Crystal	Symmetry	Method	C33 [GPa]	C44 [GPa]	ν (Hill average)	Polycrystalline longitudinal sound velocity [km s⁻¹]	Transverse wave speed c_T in a polycrystalline solid [km s⁻¹]	Θ_D (elastic) [K]
AlW₆Mo	R3̄m	DFT-HSE06	510.9	126.8	0.299	5.397	2.890	384.5